Simulation summary

| compound | space group | system | theory | remark | result |
|---|---|---|---|---|---|
| Zn<sub>6</sub>SnO<sub>8</sub> | Fm-3m, no. 225 | - | HSE06 hybrid DFT | or more | minimum same-k energy spacing from the lowest conduction band to the next near the conduction band minimum in HSE06 3.00 eV |
| wurtzite zinc oxide | - | - | HSE06 hybrid DFT | or more | minimum same-k energy spacing from the lowest conduction band to the next near the conduction band minimum in HSE06 3.00 eV |
| petedunnite (CaZnSi<sub>2</sub>O<sub>6</sub>) | C2/c, no. 15 | carriers: electrons | a calculation of masses (PBEsol's bands fitted to HSE06's, without spin-orbit coupling) | - | minimum same-k energy spacing from the lowest conduction band to the next near the conduction band minimum in HSE06 2.44 eV |
| SrMg5Sb2As2 | P-3m1 | carriers: electrons | a calculation of masses (PBEsol's bands fitted to HSE06's, without spin-orbit coupling) | - | minimum same-k energy spacing from the lowest conduction band to the next near the conduction band minimum in HSE06 0.14 eV; limited density-of-states mass m<sub>d</sub> for electrons with the HSE06 hybrid functional 1.42 mₑ |
| ZrSeS<sub>2</sub> | Pm, no. 6 | carriers: electrons | a calculation of masses (PBEsol's bands fitted to HSE06's, with spin-orbit coupling) | - | minimum same-k energy spacing from the lowest conduction band to the next near the conduction band minimum in HSE06 0.63 eV |
| MgAl2Te4 | R-3m | carriers: electrons | a calculation of masses (PBEsol's bands fitted to HSE06's, with spin-orbit coupling) | - | minimum same-k energy spacing from the lowest conduction band to the next near the conduction band minimum in HSE06 0.19 eV |
| cinnabar (HgS) | P3221 | carriers: electrons | a calculation of masses (PBEsol's bands fitted to HSE06's, with spin-orbit coupling) | - | minimum same-k energy spacing from the lowest conduction band to the next near the conduction band minimum in HSE06 1.75 eV |